First-principles data

Compound; Symmetry; System; Method; Remark; Result
lone copper adatom at an A step on Cu(111) whose edge has tungsten in every second site; -; -; transition-state theory on r2SCAN+rVV10 with PBEsol's prefactor; "this method missed its lab check on barriers; the slab's magnetism may be an artefact; the added element's arrangement is assumed; the prefactor is assumed, and may be tenfold off; only a scale, as the barrier is under 3 kT"; step-down rate per path via exchange with a step-edge atom at 400 °C 1.8e+11 s⁻¹
SiO₂ (amorphous, Si:OH = 6:1, model formula Si₃₆O₇₅H₆); -; one Xe atom, at one supercell's bottleneck, ringed by 10 Si and 10 O atoms and centred 2.01 Å from the nearest atom of the empty host, with a closest Xe–O contact of 2.88 Å; transition-state theory on r2SCAN+rVV10; "not checked against measurements; the glass is a bond-switching model; uncertain by an order of magnitude or more; a real film may be far more permeable"; "log10 permeability coefficient (mol m⁻¹ s⁻¹ Pa⁻¹) for that cell at 25 °C, dilute gas -44.6; log10 permeability coefficient (mol m⁻¹ s⁻¹ Pa⁻¹) for that cell at 200 °C, dilute gas -33.3; log10 permeability coefficient (mol m⁻¹ s⁻¹ Pa⁻¹) for that cell at 400 °C, dilute gas -27.5"
polar orthorhombic (Pca21) Hf0.5Zr0.5O2 with Ce on 12.5% of the cation sites; -; (001) film at 0% biaxial strain, one quasi-random Hf14Zr14Ce4O64 cell, single domain, axis 1 the long one and 3 along the polarization as counted from fluorite; r2SCAN+rVV10; not checked against measurements; "elastic constant C11 362 GPa; elastic constant C22 387 GPa; elastic constant C33 379 GPa; elastic constant C23 136 GPa; elastic constant C13 119 GPa; elastic constant C12 148 GPa"
bare Pt(111) surface; -; one impact of a neutral 4 eV Xe atom, 45° off-normal incidence, aimed along a line 1.84 Å from one top-layer Pt atom and 1.91 Å from another, substrate temperature 0 K, depths relative to the highest substrate atom, negative above it; r2SCAN molecular dynamics; one trajectory, not a mean; "E_kin of the projectile at 142.7 fs 2.34 eV; E_kin of the projectile at 172.7 fs 2.23 eV; E_kin of the projectile at 244.7 fs 2.58 eV; E_kin of the projectile at 316.7 fs 2.63 eV; E_kin of the projectile at 388.7 fs 2.59 eV; E_kin of the projectile at 460.7 fs 2.55 eV"
NiSi2; Fm-3m; Cu on Ni's site; RPBE; "not checked against measurements; the real crystal may never be dilute in its defects"; "relative formation energy of Cu (most stable site = 0) under extreme Ni-rich conditions, at which a native defect forms at no energy cost 1.43 eV; relative formation energy of Cu (most stable site = 0) under extreme Si-rich conditions, at which a native defect forms at no energy cost 0.00 eV; defect formation energy relative to the lowest-energy Cu site, with chemical potentials halfway between their extremes 0.45 eV"
polar orthorhombic (Pca21) HfO₂ with Al on 3.12% of the cation sites and F on 1.56% of the anion sites; -; zero stress, one Hf₃₁AlO₆₃F SQS supercell, coherent switching path through the t-phase; HSE06 on r2SCAN+rVV10 geometries; "not checked against measurements; the tetragonal structure is distorted"; polarisation switching barrier 68.3 meV per formula unit
gas-phase dissociative electron attachment e⁻ + GaMe(SH) → GaMe + SH⁻; -; -; r2SCAN-D4//ωB97X-D3(BJ); not checked against measurements; 0 K thermochemical threshold energy 0.03 eV
amorphous InGaZnO4; -; "Ga atom (bonded to 4 O; 3.13 Å from the defect) at interstitial H (charge -1; as H on metal; nearest metals Ga at 1.6 Å, Ga at 2.6 Å, In at 2.7 Å, Zn at 2.9 Å and Ga at 3.0 Å)"; DFT (r2SCAN); "such values missed their lab check; a learned potential made the glass; usually not the lowest form at this charge"; "C_Q (e²qQ/h) of ⁷¹Ga 20.6 MHz; asymmetry parameter η of the electric field gradient tensor 0.57"
Al3 La1 Pd2; P6/mmm, hexagonal; r2SCAN-relaxed structure; PBEsol + Boltzmann transport with a constant mean free path; the same calculation in r2SCAN missed its lab check; "single-band carrier concentration at 295 K from the absolute value of the mean R_H 9.27 ×10²² cm⁻³; 295 K Hall mobility per nm of MFP 0.571 cm² V⁻¹ s⁻¹"
near-interfacial V_O in an amorphous Al₂O₃/SiO₂ bilayer, both layers amorphous; -; z = 3.0 Å into a-SiO₂ (z = 0 at interface 2), bonding neighbors: 2 Si; hybrid DFT (HSE06); "one site in one model; not converged with the cell's size; this method missed its lab check; includes rebonding"; mass-weighted distortion ΔQ (+2/0) 20.4 amu^½ Å
non-crystalline SiCN hydrogenated to 39 at.% H (cell formula Si₃₆N₂₂C₂₈H₅₄); -; reaction Si-H + HF → Si-F + H2 of one molecule with one Si-H bond, single site chosen for low TS energy, bond length: 1.49 Å, attacked Si coordination: 1 H + 2 N + 1 C, leaving H coordination: 1 Si; rev-vdW-DF2 on r2SCAN+rVV10 geometries; "not checked against measurements; the glass is a bond-switching model"; energy of the molecular precursor state relative to the gas-phase molecule plus the empty glass -0.38 eV
anatase TiO₂ co-doped with 1 Pb substituting for Ti and 2 interstitial H per 8 formula units; -; lowest-energy configuration found, zero stress, space group P2; r2SCAN+rVV10; not checked against measurements; "effective number of nearest neighbors around Pb 5.9; largest deviation of Pb from its ideal lattice site 0.16 angstrom; largest deviation of O from its ideal lattice site 1.01 angstrom; average bond length d_av of H 0.975 angstrom; shortest H bond length 0.975 angstrom; effective number of nearest neighbors around H 1"
an O vacancy near the interface of orthorhombic Hf0.5Zr0.5O2(100) on amorphous SiO2; -; 5.0 Å into the amorphous SiO2 from interface 1, total charge 0, reaction: Si-Si + a free H atom → Si• + H-Si, or a bridge of H; r2SCAN+rVV10; "one path at one site in one model; may include a change elsewhere in the stack; the start is hardly a minimum; not checked against measurements"; energy of the initial state relative to the neutral site alone and a free H atom -0.15 eV
bare Ru(0001) surface; -; "reaction Ru(EtCp)2 → C14H17Ru* + H* (by C-H scission; Ru(EtCp)2 = bis(ethylcyclopentadienyl)ruthenium) at a full inhibitor layer of CF3COOH (bound by CF3COOH → C2O2F3* + ½ H2; 6.3 per nm²), less one molecule per cell,, supercell area of 1.57 nm²"; r2SCAN+rVV10; "not checked against measurements; the inhibitors move aside, over an unknown barrier"; "E_TS relative to the separated reactants 1.01 eV; activation barrier relative to the adsorbed state 1.95 eV; transition-state destabilization by the inhibitor (positive if raised), inhibited minus uninhibited surface at their respective best sites 3.30 eV; reaction energy from the separated reactants to the adsorbed products 0.16 eV"
Si; Fd-3m; intrinsic stacking fault on (111); DFT (r2SCAN); -; expansion normal to the fault plane 0.04 angstrom
w-aluminium nitride; -; zirconium substitutional on aluminum (Zr_Al), net magnetization 0 μB (q = +1), 1 μB (q = 0); DFT (r2SCAN); such energies were too low in their lab check; "classical (Franck-Condon) emission energy for radiative electron capture at charge +1 0.11 eV; vertical photoionization energy for electron emission from charge state 0 1.62 eV; vertical photoluminescence energy for hole capture at charge 0 3.29 eV; vertical optical transition energy for hole ionization at q = +1 4.80 eV"